First-principles data

compound & system & functional & remark & shear domain wall width (Frenkel-Kontorova model) [nm] \\
\hline
an antiparallel bilayer of CdI2-type PbBr2 sliding from AbC AcB to AbC BaC stacking & sites lettered from the bottom, anions in capitals & DFT-LDA & the same calculation in r2SCAN+rVV10 missed its lab check & 1.99 \\
bilayer of BiTeBr (Te-Bi-Br from the bottom) on BiTeBr (Br-Bi-Te from the bottom) sliding from AcB CaB to AcB AbC stacking & atomic planes listed from the bottom, A/B/C for anions and a/b/c for cations & DFT-LDA & the same calculation in r2SCAN+rVV10 missed its lab check & 2.23 \\
2L H-WTe$_2$ (parallel, AbA BcB → AbA CaC sliding) & atomic planes listed from the bottom, A/B/C for anions and a/b/c for cations & optB86b-vdW & the same calculation in r2SCAN+rVV10 missed its lab check; sensitive to the choice of valence shells & 3.62 \\
a parallel bilayer of MoGe2N4 sliding from AbBcBbA BcCaCcB to AbBcBbA CaAbAaC stacking & sites lettered from the bottom, anions in capitals & DFT-LDA & the same calculation in r2SCAN+rVV10 missed its lab check & 6.32 \\
bilayer of MoSSe (S-Mo-Se from the bottom) on MoSSe (Se-Mo-S from the bottom) sliding from AbA BcB to AbA CaC stacking & compressive normal stress of 1 GPa across the layers, letters run bottom to top, capital letters denote anions & rev-vdW-DF2 & the same calculation in r2SCAN+rVV10 missed its lab check; sensitive to the choice of valence shells & 3.15 \\
parallel bilayer GaSe sliding from the AbbA BccB to the AbbA CaaC configuration & under -4% biaxial strain, stacking listed bottom to top, anions in uppercase & rev-vdW-DF2 & the same calculation in r2SCAN+rVV10 missed its lab check; sensitive to the choice of valence shells & 4.81 \\
parallel bilayer GaS sliding from the AbbA BccB to the AbbA CaaC configuration & compressive normal stress of 2 GPa across the layers, letters run bottom to top, capital letters denote anions & optB86b-vdW & the same calculation in r2SCAN+rVV10 missed its lab check & 2.95 \\
AbBcBbA BcCaCcB → AbBcBbA CaAbAaC interlayer slide in parallel bilayer WGe$_2$N$_4$ & atomic planes listed from the bottom, A/B/C for anions and a/b/c for cations & r2SCAN+rVV10 & this method missed its lab check & 5.89 \\